Relaxed structures from a DFT study of an O vacancy near the interface of amorphous Y2O3 on amorphous SiO2

They can include metastable forms and reference structures, such as a clean host or a free molecule. Learned potentials proposed many of the starting structures, and made any amorphous part.

A periodic cell (O129Si35Y40, charge -1, net moment 1 μB), relaxed in HSE06:
204
Lattice="11 0 0 0 11 0 0 0 24.2653" pbc="T T T"
Y 1.197 0.941 0.005
Si 1.21 5.87 0.178
Y 9.008 6.657 0.432
O 10.384 2.26 0.537
O 10.746 5.271 0.533
Y 7.27 9.609 0.511
Si 4.253 0.885 0.603
O 6.921 7.514 0.605
O 1.282 7.41 0.709
O 8.688 0.247 0.979
O 2.359 5.12 1.033
O 5.653 0.277 1.068
O 5.47 4.54 1.211
Y 5.109 6.655 1.16
O 9.117 8.548 1.448
O 3.249 1.609 1.682
O 7.902 3.034 1.667
O 3.815 8.349 1.69
O 0.786 0.068 1.899
Y 3.723 3.742 2.155
Y 10.014 3.914 2.294
O 8.566 5.782 2.308
O 6.825 9.608 2.613
Y 7.131 1.073 2.66
Y 2.066 7.084 2.841
Y 10.135 9.973 2.76
O 5.527 2.656 3.102
Y 6.902 4.406 3.205
Y 7.621 7.677 3.191
O 5.843 6.424 3.271
Y 1.848 1.109 3.461
O 0.431 2.856 3.579
O 3.266 5.235 3.663
O 0.716 8.628 3.738
Y 4.819 9.445 3.683
O 0.485 5.785 3.829
O 8.884 0.502 3.908
O 8.745 3.723 4.308
O 9.046 8.752 4.411
O 3.33 10.789 4.425
O 6.107 0.367 4.507
O 3.357 7.952 4.474
O 2.943 2.586 4.843
Y 1.625 4.362 5.045
Y 10.441 7.242 4.999
O 0.726 0.398 5.23
Y 9.916 1.989 5.18
Y 5.067 2.157 5.171
Y 4.551 6.216 5.179
O 6.269 8.397 5.222
O 5.964 4.302 5.367
Y 1.947 9.412 5.424
Y 7.674 10.217 5.41
Y 7.878 4.495 6.489
O 2.921 5.491 6.511
O 0.469 3.009 6.551
O 0.668 7.929 6.619
Y 2.106 1.47 6.747
O 8.236 2.357 6.672
O 4.293 1.529 7.163
O 4.162 8.198 7.391
O 6.564 10.409 7.442
Y 6.375 8.008 7.461
O 2.127 10.416 7.516
O 6.646 5.856 7.932
Y 2.319 7.05 7.957
Y 7.746 1.107 8.328
Y 10.966 10.03 8.289
Y 4.34 10.29 8.382
Y 9.982 6.781 8.51
O 8.944 8.822 8.503
Y 10.881 3.297 8.626
O 9.078 4.624 8.572
Y 4.303 2.882 8.836
O 0.843 5.369 8.75
O 2.114 2.236 8.933
O 9.908 1.234 9.005
O 0.585 8.164 9.166
O 6.525 2.885 9.387
O 5.852 8.727 9.534
Y 7.246 4.952 9.805
O 4.581 1.073 9.894
O 2.767 7.009 10.271
O 3.227 9.736 10.349
O 0.683 10.662 10.334
O 8.565 6.856 10.408
Y 7.797 9.073 10.359
O 7.744 0.239 10.465
O 3.631 4.146 10.63
Y 1.655 5.219 10.7
Y 2.539 0.81 10.81
O 0.167 3.447 10.939
Y 9.887 0.75 11.114
O 5.524 5.966 11.077
Y 4.556 8.046 11.139
Y 1.327 8.652 11.07
Y 6.169 1.607 11.424
O 10.969 6.512 11.476
Si 4.68 4.747 11.745
Si 9.393 6.39 11.73
O 9.754 9.464 11.655
O 8.749 4.894 11.91
O 8.301 2.291 12.084
O 5.682 3.595 12.175
O 0.871 1.471 12.39
O 6.419 9.04 12.418
O 4.152 0.93 12.538
Si 0.49 3.013 12.472
O 3.05 8.4 12.816
Si 8.727 3.584 12.911
O 3.708 5.447 12.939
O 1.653 4.064 12.957
O 8.967 7.335 12.999
Si 9.549 8.854 13.126
O 10.235 3.323 13.442
O 0.031 8.734 13.786
Si 6.884 9.716 13.806
O 6.242 0.25 13.889
Si 2.395 5.209 13.853
O 8.525 9.845 13.887
Si 4.588 0.481 13.997
O 1.346 6.449 14.008
O 7.848 4.013 14.175
Si 3.455 8.617 14.344
O 4.085 10.067 14.554
Si 0.858 7.781 14.815
O 4.461 7.47 14.93
O 4.086 1.528 15.13
O 6.822 6.265 15.195
O 6.577 8.883 15.167
O 2.149 8.579 15.306
O 2.671 4.765 15.369
Si 7.345 4.775 15.482
Si 5.905 7.504 15.665
O 0.073 4.232 15.973
O 6.105 3.932 16.061
O 10.968 7.512 16.123
Si 1.628 4.137 16.434
Si 3.332 1.742 16.538
O 1.96 2.572 16.456
O 8.57 4.795 16.556
O 9.38 2.289 16.839
Si 9.82 3.841 16.925
O 2.848 0.392 17.273
O 6.869 1.677 17.279
Si 5.902 2.997 17.344
O 5.776 7.445 17.299
O 4.353 2.609 17.437
Si 10.573 7.885 17.641
O 9.075 8.475 17.624
Si 8.382 1.55 17.879
O 1.723 4.916 17.856
O 4.163 9.32 17.948
O 8.925 0.057 18.109
O 6.782 9.688 18.092
Si 5.564 8.662 18.355
O 0.509 8.944 18.428
O 10.34 4.038 18.457
O 10.652 6.542 18.494
Si 8.329 9.615 18.484
Si 3.432 10.622 18.55
O 6.329 3.833 18.663
Si 0.425 5.174 18.822
O 4.488 0.622 19.244
O 8.359 2.298 19.317
O 2.384 10.133 19.672
Si 7.153 3.199 19.907
Si 1.089 9.207 19.924
O 5.572 8.427 19.959
O 8.478 9.242 20.059
O 0.872 5.219 20.354
Si 4.987 1.117 20.693
O 6.139 2.243 20.705
O 1.357 7.809 20.714
O 7.72 4.376 20.824
O 0.054 10.067 20.827
O 3.265 6.046 21.034
Si 1.686 6.298 21.249
O 8.356 6.883 21.326
O 5.633 10.811 21.349
Si 5.45 9.198 21.414
O 3.736 1.779 21.453
Si 8.288 8.488 21.458
O 5.851 6.07 21.616
Si 7.399 5.637 21.779
Si 4.359 5.776 22.198
O 4.173 8.826 22.211
O 6.895 8.879 22.205
Si 10.684 10.027 22.412
O 4.384 4.161 22.482
O 9.436 8.937 22.537
Si 3.631 2.744 22.756
O 1.293 6.062 22.787
O 10.186 0.455 23.015
O 8.028 1.904 23.295
O 7.743 5.227 23.292
O 0.985 9.758 23.271
O 2.192 2.693 23.364
O 4.022 6.592 23.52
O 4.734 2.139 23.864
Y 2.855 8.709 23.94
Si 9.238 1.337 24.143
Y 6.768 3.387 24.122
O 3.277 10.884 24.104

A periodic cell (O129Si35Y40, net moment 2 μB), relaxed in HSE06:
204
Lattice="11 0 0 0 11 0 0 0 24.2653" pbc="T T T"
Y 1.176 0.932 0.025
Si 1.206 5.887 0.156
Y 9.019 6.693 0.421
O 10.746 5.281 0.516
Y 7.266 9.624 0.548
Si 4.234 0.881 0.647
O 10.375 2.265 0.552
O 6.927 7.537 0.622
O 1.262 7.424 0.698
O 8.683 0.257 1.033
O 2.353 5.156 1.04
O 5.621 0.244 1.114
Y 5.108 6.672 1.133
O 5.487 4.566 1.213
O 9.111 8.557 1.498
O 3.24 1.586 1.75
O 7.912 3.056 1.711
O 3.797 8.351 1.697
O 0.751 0.048 1.932
Y 3.73 3.742 2.101
Y 10.039 3.958 2.271
O 8.573 5.791 2.284
Y 7.097 1.101 2.656
O 6.839 9.628 2.675
Y 2.042 7.041 2.822
Y 10.097 9.971 2.815
O 5.523 2.695 3.111
Y 6.917 4.447 3.222
Y 7.612 7.666 3.214
O 5.805 6.446 3.255
Y 1.824 1.073 3.478
O 0.43 2.838 3.573
Y 4.752 9.427 3.634
O 3.261 5.179 3.669
O 0.466 5.723 3.794
O 0.653 8.55 3.764
O 8.835 0.525 3.963
O 8.798 3.811 4.357
O 3.236 10.718 4.442
O 5.999 0.381 4.472
O 3.318 7.906 4.472
O 9.008 8.763 4.511
O 2.904 2.531 4.898
Y 10.379 7.15 4.966
Y 9.945 2.045 5.116
Y 1.64 4.346 5.059
Y 5.034 2.187 5.177
Y 4.557 6.193 5.154
O 6.205 8.446 5.216
O 0.612 0.34 5.296
O 5.958 4.255 5.413
Y 1.896 9.326 5.432
Y 7.544 10.25 5.351
Y 7.918 4.465 6.429
O 2.96 5.456 6.529
O 8.255 2.211 6.6
O 0.486 2.977 6.552
Y 2.099 1.415 6.746
O 0.61 7.815 6.651
O 4.297 1.471 7.181
Y 6.335 8.032 7.423
O 4.155 8.196 7.401
O 6.672 10.44 7.441
O 2.13 10.352 7.52
O 6.8 5.948 7.862
Y 2.346 7.013 7.972
Y 7.649 1.215 8.388
O 9.035 8.855 8.394
Y 0.051 10.005 8.366
Y 4.315 10.288 8.414
O 9.11 4.584 8.527
Y 10.071 6.769 8.467
Y 10.915 3.275 8.621
Y 4.283 2.868 8.834
O 0.875 5.343 8.759
O 9.894 1.156 8.928
O 2.112 2.175 8.933
O 0.634 8.147 9.209
O 6.513 2.959 9.292
O 5.862 8.74 9.505
Y 7.284 4.993 9.751
O 4.618 1.081 9.923
O 8.611 6.886 10.345
O 2.798 6.998 10.287
Y 7.832 9.101 10.267
O 3.251 9.741 10.357
O 0.71 10.652 10.374
O 7.734 0.263 10.456
O 3.627 4.134 10.609
Y 1.667 5.215 10.724
Y 2.555 0.813 10.855
O 0.173 3.425 10.924
O 5.539 5.94 11.04
Y 9.889 0.759 11.097
Y 4.6 8.036 11.144
Y 1.371 8.63 11.127
Y 6.154 1.571 11.511
O 10.983 6.511 11.465
O 9.723 9.485 11.61
Si 4.682 4.735 11.72
Si 9.402 6.405 11.689
O 8.743 4.91 11.843
O 8.3 2.31 12.05
O 5.658 3.567 12.165
O 0.849 1.47 12.402
O 6.45 9.041 12.373
Si 0.48 3.017 12.473
O 4.13 0.924 12.568
O 3.092 8.405 12.812
Si 8.714 3.615 12.872
O 1.651 4.066 12.945
O 3.704 5.447 12.904
O 8.963 7.343 12.953
Si 9.548 8.86 13.082
O 10.218 3.362 13.418
O 0.053 8.726 13.697
O 6.248 0.246 13.838
Si 2.401 5.212 13.843
Si 6.899 9.705 13.775
O 8.539 9.844 13.868
Si 4.594 0.472 14.021
O 1.356 6.457 13.995
O 7.82 4.061 14.115
Si 3.467 8.614 14.353
O 4.107 10.057 14.575
Si 0.851 7.796 14.784
O 4.459 7.463 14.944
O 6.576 8.883 15.134
O 4.133 1.524 15.154
O 6.823 6.273 15.206
O 2.138 8.596 15.279
O 2.685 4.765 15.353
Si 7.35 4.78 15.463
Si 5.909 7.512 15.673
O 6.126 3.916 16.045
O 0.093 4.219 15.958
O 10.93 7.58 16.078
O 1.984 2.566 16.431
Si 1.647 4.128 16.422
O 8.593 4.789 16.511
Si 3.357 1.745 16.553
O 9.386 2.286 16.84
Si 9.834 3.835 16.909
O 2.863 0.396 17.277
O 6.877 1.676 17.29
Si 5.92 3.004 17.345
O 5.782 7.472 17.303
O 4.368 2.626 17.448
Si 10.564 7.906 17.619
O 9.057 8.472 17.64
O 1.742 4.901 17.845
Si 8.391 1.551 17.89
O 4.159 9.329 17.99
O 8.935 0.059 18.12
O 6.779 9.708 18.112
O 10.345 4.046 18.44
O 10.684 6.544 18.433
Si 5.567 8.675 18.376
O 0.492 8.96 18.425
Si 8.327 9.623 18.5
Si 3.423 10.636 18.573
O 6.357 3.852 18.653
Si 0.438 5.177 18.796
O 4.457 0.651 19.275
O 8.364 2.298 19.328
O 2.358 10.156 19.68
Si 7.16 3.209 19.907
Si 1.071 9.218 19.922
O 5.587 8.425 19.979
O 8.479 9.255 20.078
O 0.868 5.235 20.334
Si 4.991 1.13 20.714
O 6.125 2.274 20.704
O 1.362 7.821 20.708
O 7.728 4.376 20.839
O 0.036 10.066 20.839
O 3.265 6.04 21.027
Si 1.687 6.306 21.23
O 8.352 6.889 21.324
O 5.669 10.823 21.337
Si 5.466 9.213 21.424
O 3.755 1.758 21.528
Si 8.287 8.493 21.47
O 5.85 6.06 21.631
Si 7.403 5.642 21.782
Si 4.353 5.772 22.198
O 4.184 8.864 22.227
O 6.901 8.884 22.229
Si 10.673 10.026 22.423
O 4.375 4.162 22.516
O 9.438 8.923 22.561
Si 3.636 2.743 22.809
O 1.293 6.069 22.772
O 10.163 0.444 23.047
O 7.997 1.882 23.346
O 7.755 5.249 23.3
O 0.981 9.773 23.277
O 2.201 2.693 23.436
O 4.006 6.606 23.509
Y 2.845 8.721 23.926
O 4.728 2.165 23.951
Y 6.789 3.421 24.137
O 3.257 10.897 24.134
Si 9.227 1.331 24.176

A periodic cell (O130Si35Y40), relaxed in r2SCAN:
205
Lattice="11 0 0 0 11 0 0 0 24.2653" pbc="T T T"
Si 1.228 5.872 0.166
Y 7.301 9.622 0.437
O 10.421 2.274 0.543
O 10.771 5.245 0.518
Y 9.057 6.682 0.48
Si 4.292 0.888 0.57
O 6.96 7.511 0.62
O 1.248 7.417 0.699
O 5.721 0.302 0.962
O 8.718 0.258 0.952
O 2.385 5.161 1.057
O 5.514 4.567 1.245
Y 5.135 6.68 1.189
O 9.132 8.584 1.471
O 3.315 1.553 1.717
O 7.957 3.091 1.703
O 3.801 8.361 1.718
O 0.839 0.039 1.868
Y 3.754 3.722 2.122
Y 10.096 3.954 2.279
O 8.659 5.855 2.432
O 6.773 9.627 2.547
Y 7.13 1.075 2.601
Y 2.09 7.043 2.818
Y 10.169 9.985 2.764
O 5.559 2.666 3.119
Y 6.942 4.424 3.249
Y 7.62 7.777 3.206
O 5.887 6.439 3.329
Y 1.888 1.046 3.448
O 0.484 2.811 3.539
O 3.312 5.187 3.685
O 0.72 8.572 3.715
Y 4.813 9.431 3.716
O 8.892 0.523 3.828
O 0.499 5.677 3.757
O 6.062 0.336 4.452
O 8.762 3.774 4.466
O 3.357 7.898 4.496
O 9.044 8.826 4.483
O 3.295 10.747 4.53
O 2.95 2.533 4.861
Y 10.384 7.147 4.905
Y 1.669 4.327 5.044
Y 9.967 1.991 5.076
O 0.627 0.318 5.239
Y 5.079 2.137 5.189
Y 4.57 6.185 5.223
O 6.317 8.442 5.225
O 5.978 4.272 5.42
Y 1.913 9.305 5.439
Y 7.672 10.405 5.458
O 8.246 1.575 6.429
O 9.054 6.258 6.366
O 0.46 2.975 6.541
Y 7.879 4.446 6.593
O 2.955 5.415 6.568
O 0.638 7.748 6.601
Y 2.095 1.393 6.72
O 4.264 1.447 7.18
Y 6.397 8.053 7.44
O 4.15 8.191 7.382
O 2.072 10.339 7.521
O 6.502 10.428 7.475
O 6.696 5.943 7.956
Y 2.316 7.013 7.981
Y 9.944 6.735 8.316
Y 7.578 1.143 8.403
O 8.897 8.912 8.359
Y 10.987 10.033 8.36
Y 4.318 10.282 8.382
O 9.081 4.468 8.57
Y 10.933 3.23 8.651
O 0.817 5.341 8.748
Y 4.295 2.899 8.798
O 6.534 3.072 8.808
O 2.097 2.15 8.931
O 9.857 1.163 8.963
O 0.524 8.154 9.191
O 5.843 8.751 9.537
Y 7.221 4.937 9.802
O 4.697 1.139 9.952
O 8.613 6.854 10.309
O 2.731 7.029 10.308
Y 7.807 9.058 10.313
O 3.227 9.781 10.36
O 0.69 10.682 10.361
O 7.704 0.234 10.509
O 3.569 4.175 10.575
Y 1.594 5.237 10.723
Y 2.545 0.837 10.843
O 0.152 3.398 10.954
O 5.494 6.011 11.03
Y 9.872 0.766 11.12
Y 1.287 8.648 11.116
Y 4.545 8.085 11.156
O 10.96 6.527 11.545
Y 6.138 1.438 11.635
Si 4.668 4.757 11.646
O 9.76 9.473 11.633
Si 9.371 6.403 11.682
O 5.754 3.587 11.838
O 8.719 4.906 11.864
O 8.275 2.297 12.066
O 0.844 1.454 12.445
O 6.377 9.104 12.402
Si 0.472 3.002 12.507
O 4.093 0.945 12.632
O 3.042 8.448 12.841
Si 8.692 3.606 12.886
O 3.768 5.367 12.939
O 8.865 7.362 12.917
O 1.652 4.051 12.961
Si 9.518 8.849 13.101
O 10.197 3.359 13.441
O 10.992 8.664 13.768
Si 6.866 9.727 13.809
O 6.207 0.273 13.907
Si 2.435 5.18 13.853
O 8.508 9.864 13.859
O 1.399 6.436 14.005
Si 4.539 0.49 14.096
O 7.757 4.022 14.117
Si 3.425 8.629 14.384
O 4.064 10.073 14.651
Si 0.841 7.742 14.82
O 4.432 7.471 14.948
O 4.086 1.565 15.211
O 6.796 6.272 15.173
O 6.559 8.888 15.159
O 2.101 8.587 15.319
O 2.712 4.734 15.367
Si 7.322 4.781 15.463
Si 5.887 7.506 15.671
O 0.088 4.247 15.938
O 6.095 3.94 16.078
O 10.951 7.46 16.128
Si 1.634 4.17 16.44
O 1.948 2.603 16.537
O 8.584 4.813 16.492
Si 3.324 1.78 16.626
O 9.37 2.31 16.823
Si 9.829 3.858 16.892
O 2.839 0.417 17.327
O 6.863 1.698 17.313
O 5.785 7.455 17.304
Si 5.906 3.028 17.386
O 4.352 2.651 17.515
Si 10.567 7.89 17.643
O 9.079 8.509 17.608
O 1.71 5.006 17.83
Si 8.39 1.578 17.893
O 4.163 9.332 17.941
O 8.936 0.085 18.118
O 6.785 9.715 18.076
O 10.348 4.062 18.425
Si 5.572 8.684 18.352
O 0.535 8.944 18.407
O 10.609 6.57 18.54
Si 8.331 9.642 18.481
Si 3.441 10.622 18.583
O 6.362 3.878 18.688
Si 0.415 5.207 18.82
O 4.508 0.612 19.28
O 8.386 2.33 19.331
O 2.397 10.124 19.706
Si 7.177 3.222 19.934
Si 1.091 9.202 19.918
O 5.584 8.461 19.959
O 8.47 9.263 20.059
O 0.897 5.215 20.345
Si 4.996 1.135 20.726
O 6.156 2.256 20.717
O 1.352 7.806 20.715
O 0.037 10.06 20.807
O 7.736 4.386 20.874
O 3.296 6.075 21.038
Si 1.71 6.299 21.24
O 8.395 6.904 21.33
Si 5.446 9.213 21.423
O 5.628 10.832 21.413
O 3.746 1.817 21.48
Si 8.292 8.508 21.461
O 5.888 6.126 21.644
Si 7.433 5.67 21.807
Si 4.391 5.823 22.21
O 4.158 8.812 22.194
O 6.892 8.879 22.215
Si 10.688 10.049 22.397
O 4.43 4.204 22.491
O 9.418 8.985 22.561
Si 3.651 2.801 22.773
O 1.327 6.051 22.783
O 10.216 0.496 22.986
O 8.058 1.946 23.296
O 7.787 5.271 23.325
O 0.994 9.772 23.251
O 2.219 2.765 23.413
O 4.04 6.617 23.549
O 4.743 2.203 23.896
Y 2.852 8.719 23.939
Si 9.274 1.36 24.13
Y 6.799 3.429 24.122
O 3.309 10.908 24.052
Y 1.224 0.957 24.241
